When Ti2RhGa in P4/mmm is calculated with r²SCAN, the states at the Fermi level is 0.81 per eV per atom.
When C10H10CuN2O6P2 in P-1 is calculated with r2SCAN+rVV10, the formation energy is -0.6 eV per atom.
We ran r²SCAN on CaYAgS3 in C2/m and found that its calculated band gap is 1.0 eV.
When Na3UGe2Te6 in C2/m is calculated with r2SCAN+rVV10, the field gradient Vzz (Ge) is -1.39 ×10²¹ V/m², the field gradient's asymmetry (Ge) is 0.03, the quadrupole coupling size (Ge) is 6.59 MHz and the highest NQR line (Ge) is 1.10 MHz.
We ran r2SCAN+SOC on spinel MnFe2O4 and found that its spin magnetisation is 0.75 T. As measured, it has a saturation magnetisation of 0.503 T (jacobsite).
We ran r2SCAN+rVV10 on AgSn2Te4 in R-3m and found that its elastic constant (C11) is 81.7 GPa, its elastic constant (C12) is 31.9 GPa, its elastic constant (C13) is 24.0 GPa, its elastic constant (C33) is 37.4 GPa, its elastic constant (C44) is 14.2 GPa and its elastic constant (C14) is 4.9 GPa.
When Ca4Ni3C4N in C2/m is calculated with r²SCAN, the resistivity times mean free path along worst axis is 86.6 ×10⁻¹⁶ Ω m².
When L21 UAu2In is calculated with r²SCAN, the bulk modulus is 102 GPa.